Simulation summary

compound & symmetry & case & method & remark & result \\
\hline
Ti$_3$SiC$_2$ & P6$_3$/mmc, No. 194 & Mn diffusion via vacancies, substitutional on the Si site, paired with V_Si & PBEsol on r²SCAN geometries & the same calculation in r2SCAN missed its lab check; diffusion in real samples may be far faster & equilibrium-vacancy diffusion activation energy with μ_Si set to bulk Si 3.35 eV \\
Ni$_2$Si & Pnma, No. 62 & Ir diffusion via vacancies, Ni-site species + V_Ni pair, cell setting b < a < c, chemical-potential range cut off by elemental precipitation or spontaneous vacancies, stability against other compounds not imposed & PBEsol on r²SCAN geometries & the same calculation in r2SCAN missed its lab check; diffusion in real samples may be far faster & activation energy for diffusion including vacancy formation in the nickel-rich limit 2.57 eV; activation energy for diffusion including vacancy formation in the silicon-rich limit 1.63 eV \\
ZrB$_2$ & P6/mmm, No. 191 & Ge diffusion via vacancies, Zr-substitutional, in a pair with V_Zr, rich limits at Δμ$_i$ = 0 or zero vacancy formation energy, whichever is reached first, without other compounds & PBEsol on r²SCAN geometries & the same calculation in r2SCAN missed its lab check; may not be converged with the cell's size; diffusion in real samples may be far faster & activation energy for diffusion including vacancy formation in the zirconium-rich limit 9.67 eV; activation energy for diffusion including vacancy formation in the boron-rich limit 6.43 eV \\
Ti$_2$AlN & P6$_3$/mmc, No. 194 & Fe diffusion via vacancies, substitutional on the Al site, paired with V_Al & optB86b-vdW on r²SCAN geometries & the same calculation in r2SCAN missed its lab check; diffusion in real samples may be far faster & equilibrium-vacancy diffusion activation energy with μ_Al set to bulk Al 3.95 eV \\
RuTi & Pm-3m & Sb migration by the vacancy mechanism, on Ti's site, paired with a vacancy of Ti, rich limits set by the pure elements or spontaneous vacancies, ignoring other compounds & r2SCAN & this method missed its lab check; diffusion in real samples may be far faster & activation energy for diffusion including vacancy formation in the ruthenium-rich limit 4.63 eV; activation energy for diffusion including vacancy formation in the titanium-rich limit 6.32 eV \\
ScAl & Pm-3m & Ti migration by the vacancy mechanism, on Sc's site, paired with a vacancy of Sc, rich limits set by the pure elements or spontaneous vacancies, ignoring other compounds & optB86b-vdW on r²SCAN geometries & the same calculation in r2SCAN missed its lab check; the whole cell distorts, so it may depend on the cell's size; diffusion in real samples may be far faster & activation energy for diffusion including vacancy formation in the scandium-rich limit 2.71 eV; activation energy for diffusion including vacancy formation in the aluminum-rich limit 1.75 eV \\
RuAl & Pm-3m, No. 221 & Sb diffusion via vacancies, initial Sb substitution on the Ru sublattice with an Ru vacancy, most stable pair places Sb on an Al site, chemical-potential bounds set by the pure elements or zero vacancy formation energy, no other compounds considered & optB86b-vdW on r²SCAN geometries & the same calculation in r2SCAN missed its lab check; may not be converged with the cell's size; an upper bound; diffusion in real samples may be far faster & activation energy for diffusion including vacancy formation in the ruthenium-rich limit 3.91 eV; activation energy for diffusion including vacancy formation in the aluminum-rich limit 2.65 eV \\
RhAl & Pm-3m, No. 221 & Nb diffusion via vacancies, Al-substitutional, in a pair with V_Al, rich limits at Δμ$_i$ = 0 or zero vacancy formation energy, whichever is reached first, without other compounds & optB86b-vdW on r²SCAN geometries & the same calculation in r2SCAN missed its lab check; diffusion in real samples may be far faster & activation energy for diffusion including vacancy formation in the rhodium-rich limit 2.72 eV; activation energy for diffusion including vacancy formation in the aluminum-rich limit 4.45 eV \\
Ti2CN & I41/amd & Zn migration by the vacancy mechanism, an ordered alloy, on Ti's site, paired with a vacancy of Ti & optB86b-vdW on r²SCAN geometries & the same calculation in r2SCAN missed its lab check; diffusion in real samples may be far faster & equilibrium-vacancy diffusion activation energy with μ_Ti set to bulk Ti 9.74 eV \\
Ni$_2$Al$_3$ & P-3m1, No. 164 & vanadium diffusion via vacancies, Ni-substitutional, in a pair with V_Ni, rich limits at Δμ$_i$ = 0 or zero vacancy formation energy, whichever is reached first, without other compounds & PBEsol on r²SCAN geometries & the same calculation in r2SCAN missed its lab check; an upper bound; diffusion in real samples may be far faster & activation energy for diffusion including vacancy formation in the nickel-rich limit 3.68 eV; activation energy for diffusion including vacancy formation in the aluminum-rich limit 2.12 eV \\
NiSi$_2$ & Fm-3m, No. 225 & Ag diffusion via vacancies, Si-substitutional, in a pair with V_Si, rich limits at Δμ$_i$ = 0 or zero vacancy formation energy, whichever is reached first, without other compounds & RPBE on r²SCAN geometries & the same calculation in r2SCAN missed its lab check; an upper bound; diffusion in real samples may be far faster & activation energy for diffusion including vacancy formation in the nickel-rich limit 1.49 eV; activation energy for diffusion including vacancy formation in the silicon-rich limit 1.95 eV \\
Ru$_2$Al$_3$ & I4/mmm, No. 139 & Cr diffusion via vacancies, Al-substitutional, in a pair with V_Al, rich limits at Δμ$_i$ = 0 or zero vacancy formation energy, whichever is reached first, without other compounds & RPBE on r²SCAN geometries & the same calculation in r2SCAN missed its lab check; an upper bound; diffusion in real samples may be far faster & activation energy for diffusion including vacancy formation in the ruthenium-rich limit 2.34 eV; activation energy for diffusion including vacancy formation in the aluminum-rich limit 3.46 eV \\
Al & Fm-3m, No. 225 & Mo diffusion via vacancies, substitutional on the Al site, paired with V_Al & PBEsol on r²SCAN geometries & the same calculation in r2SCAN missed its lab check on differences between solutes & intrinsic diffusion activation energy (equilibrium vacancies) 2.96 eV; Q at fixed vacancy concentration 2.27 eV \\
NbN & P-6m2, No. 187 & Os diffusion via vacancies, N-substitutional, in a pair with V_N, rich limits at Δμ$_i$ = 0 or zero vacancy formation energy, whichever is reached first, without other compounds & PBEsol on r²SCAN geometries & the same calculation in r2SCAN missed its lab check; may not be converged with the cell's size; diffusion in real samples may be far faster & activation energy for diffusion including vacancy formation in the niobium-rich limit 3.22 eV; activation energy for diffusion including vacancy formation in the nitrogen-rich limit 5.88 eV \\
W & Im-3m, No. 229 & Bi diffusion via vacancies, substitutional on the W site, paired with V_W & r2SCAN & this method missed its lab check on differences between solutes & intrinsic diffusion activation energy (equilibrium vacancies) 4.83 eV; Q at fixed vacancy concentration 1.22 eV \\
HfC & Fm-3m & Ru migration by the vacancy mechanism, on Hf's site, paired with a vacancy of Hf, rich limits set by the pure elements or spontaneous vacancies, ignoring other compounds & PBEsol on r²SCAN geometries & the same calculation in r2SCAN missed its lab check; a lower path may be missing; diffusion in real samples may be far faster & activation energy for diffusion including vacancy formation in the hafnium-rich limit 11.40 eV; activation energy for diffusion including vacancy formation in the carbon-rich limit 10.18 eV \\